{"compound": "TiV2Pd", "space_group": "Ama2", "method": "r²SCAN", "bulk modulus B0 [GPa]": 147}